Crystal, Case, Functional, Remark, "Average Bader charge on the cations of cation plane 1, counting from the surface of higher vacuum energy [e]", "Average Bader charge on the cations of cation plane 2, counting from the surface of higher vacuum energy [e]", "Average Bader charge on the cations of cation plane 3, counting from the surface of higher vacuum energy [e]", "Average Bader charge on the cations of cation plane 4, counting from the surface of higher vacuum energy [e]", "Average Bader charge on the cations of cation plane 5, counting from the surface of higher vacuum energy [e]", "Average Bader charge on the cations of cation plane 6, counting from the surface of higher vacuum energy [e]"
a free-standing (112) film of 8 cation layers cut from tetragonal (P42/nmc) Hf0.5Zr0.5O2, "indexed on a 3.6 × 3.6 × 5.2 Å cell, Hf and Zr in alternate planes, with 1 HCl taken up on each face per 37 Å² cell", r²SCAN+rVV10, not checked against measurements; it may have no barrier to the lower form; sensitive to the arrangement of H; only metastable, 2.62, 2.65, 2.69, 2.68, 2.68, 2.69